DFT results

Formula & Symmetry & System & Method & Remark & Isotropic component of the aluminum-27 hyperfine interaction [MHz] & ²⁷Al anisotropic hyperfine constant b (A∥ = a + 2b) [MHz] \\
\hline
2H-aluminum nitride & - & pair made of a Ga substitutional on Al and an Y substitutional on Al, charge +1, spin 1/2, about C1 symmetry, nucleus: Al with 4 N at 1.85 to 1.95 Å, 1.95 Å from the atom with the most spin & DD-PBE0 on HSE06 geometries & the isotropic part lacks core polarization & -20.7 & 0.91 \\
alpha-alumina & No. 167 & pair made of a Hf substitutional on Al and a Zr substitutional on Al, charge +1, spin 1/2, about C3 symmetry, nucleus: Al with 6 O at 1.81 to 2.01 Å, 3.65 Å from the atom with the most spin, mean of 3 alike & r2SCAN on HSE06 geometries & the isotropic part lacks core polarization & 3.47 & 0.38 \\